First-principles data

r2SCAN+rVV10 predicts that the reaction O-Hf(C5H5)(NMe2)2* → O-Hf(C5H5)(NMeCH2)* + HNMe2 (hydrogen transfer between ligands; following O-H* + HfCp(NMe2)3 → O-Hf(C5H5)(NMe2)2* + HNMe2; the grafted Hf is bonded to one O of the surface) on hydroxylated (101) surface of α-cristobalite SiO$_{2}$, 4.9 OH nm⁻², all single silanols (cell cross-section 1.63 nm² parallel to the surface) has a H-N distance at the transition state (a bond that the reaction forms) of 1.31 Å, a Hf-C distance at the transition state (a bond that the reaction forms) of 2.44 Å, a C-H distance at the transition state (a bond that the reaction breaks) of 1.51 Å, a Hf-N distance at the transition state (a bond that the reaction breaks) of 2.17 Å and a lower bound on the transition state's imaginary frequency of 1379 cm-1.